Computed values

Compound, Symmetry, System, Theory, Remark, Substitution energy E_sub [eV]
TaMoN, P4/nmm, "Mn substituting for Ta, 1 in 8", optB88-vdW, doubtful: it includes the strain energy of another functional's geometry, 2.01
AlTi₂C MAX phase, -, "Ru substitutional on Al, 1 out of 8", PET-OMat-S (machine-learned potential), -, 1.13
EuLaI4, C2/c, "Te substituting for I (site 2 of 2), 1 in 16", hybrid DFT (HSE06), doubtful: it includes the strain energy of another functional's geometry, -0.45
ZnMg₄Sr, "Pmma, No. 51", "Cd substitutional on Mg (next to 6 Mg, 4 Sr and 2 Zn), 1 out of 16", PET-OMat-S (machine-learned potential), doubtful: it relaxed to a cell whose proportions differ from the given one's by over 8%, -0.29
Al₅CoTa, "P4/mmm, No. 123", "Ir substitutional on Co, 1 out of 4", DFT (LDA), doubtful: it includes the strain energy of another functional's geometry, -0.49
ZnY₂GeN₄, "Pm, No. 6", "As substitutional on N (next to 2 Ge), 1 out of 16", hybrid DFT (HSE06), doubtful: it includes the strain energy of another functional's geometry, -1.68
ZrHf₂S₄Se₂, "P3m1, No. 156", "Br substitutional on Se (next to 3 Hf), 1 out of 8", r2SCAN+D3(BJ), -, -0.02
ordered AlP₀.₂₅As₀.₇₅, "P3m1, No. 156", "S substitutional on As (site 2 of 3), 1 out of 12", SevenNet-0 (machine-learned potential), -, -0.49
CrTaN, "P31m, No. 157", "S substitutional on N (site 2 of 2), 1 out of 9", BEEF-vdW, -, 0.71
NbIr, P4/mmm, "Na substituting for Nb, 1 in 16", MACE-MPA-0 (machine-learned potential), -, 2.66
HInO₂, "P2₁3, No. 198", "Cd substitutional on In, 1 out of 8", hybrid DFT (HSE06), -, 3.73
Ti₅TaC₄Si₂, "P3̄m1, No. 164", "Hf substitutional on Ti (site 1 of 3), 1 out of 20", r2SCAN+SOC, doubtful: it includes the strain energy of another functional's geometry, 0.18
tetragonal perovskite TiPbO₃, -, "H substitutional on O (1-fold site), 1 out of 18", DFT (r2SCAN), -, 4.78
GaTi₂C MAX phase, "P6₃/mmc, No. 194", "Hf substitutional on Ti, 1 out of 16", WC, doubtful: it includes the strain energy of another functional's geometry, 0.21
Ga₂SbS₄, "I4/m, No. 87", "Ge substitutional on Sb, 1 out of 4", DFT (r2SCAN), -, 0.18
BiCu₄Au₈, "C2/m, No. 12", "Ni substitutional on Au (14-fold site), 1 out of 16", DFT (LDA), doubtful: it includes the strain energy of another functional's geometry, 0.77